DFT results

We ran LAK ΔSCF on r2SCAN geometries on an In atom (with a share of the trapped electrons; neighbours O at 2.09, 2.16, 2.33 and 2.50 Å; nearest metal In at 2.88 Å; 5.89 Å from the defect) at interstitial H (charge -1; as a hydroxyl; nearest metals In at 2.4 Å, In at 2.7 Å, In at 2.8 Å, Ga at 2.9 Å and In at 3.4 Å) in amorphous In-Ga-Zn oxide (In:Ga:Zn = 10:1:1) (remark: not checked against measurements; a learned potential made the glass; the structure isn't a minimum in HSE06; it may ionize in a larger cell; metals trap two of the electrons, and in HSE06 such forms are almost never as stable as charge +1; includes a lasting rearrangement of the glass; without the cell's charged background, about 0.2 eV higher per unit of positive charge) and found that its XPS chemical shift ΔEb of the In 3d level relative to its mean in the defect-free film is -0.53 eV.